Simulation summary

At the ωB97X-D3(BJ) level, the metathesis reaction PtF6 + In(CH3)3 → Pt(CH3)F5 + In(CH3)2F in the gas phase shows a transition-state entropy at 298 K and 1 bar relative to the separated reactants, triplet path, step 2 of 2 of -142.5 J/(mol K) and a ΔZPE‡ of step 2 of 2, triplet, vs. separated reactants of -10.2 kJ mol⁻¹. At the ωB97X-D3(BJ) level, the gas-phase formation of Pt(SiH3)(CH3)(CO)2 and SiH3CH3 from Pt(CH3)2(CO)2 and Si2H6 by silylation shows a ΔSTS (298 K, 1 bar, singlet, step 2 of 2, vs. separated reactants) of -183.0 J/(mol K) and a zero-point energy contribution to the transition-state enthalpy relative to the separated reactants (singlet pathway, step 2 of 2) of 9.1 kJ mol⁻¹. According to ωB97X-D3(BJ), the gas-phase oxygen transfer Cu(acac) + N2O → CuO(acac) + N2 (acac: acetylacetonate) has a transition-state entropy at 298 K and 1 bar relative to the separated reactants, triplet path, step 1 of 2 of -140.4 J/(mol K) and a ΔZPE‡ of step 1 of 2, triplet, vs. separated reactants of 0.3 kJ mol⁻¹. At the ωB97X-D3(BJ) level, the gas-phase ligand exchange HfCl4 + SiF4 → HfCl3F + SiClF3 shows a ΔS‡ for the singlet path at 298 K and a pressure of 1 bar, referenced to separated reactants of -152.2 J/(mol K) and a ΔZPE‡, singlet, vs. separated reactants of 1.9 kJ mol⁻¹.